Task: estimate the rev-vdW-DF2 result for surface-bound Al(N(CH₃)₂)(C₂H₅) on Al₃Ta (110), Al-terminated.
Answer: minimum bond length from adsorbed-species aluminum to surface tantalum 2.72 angstrom, shortest adsorbate-surface Al-Al bond length 2.81 angstrom, minimum bond length from adsorbed-species nitrogen to surface aluminum 2.01 angstrom, intra-adsorbate Al–C bond length 1.99 angstrom, C–C bond length in the adsorbate 1.54 angstrom and intra-adsorbate Al–N bond length 1.99 angstrom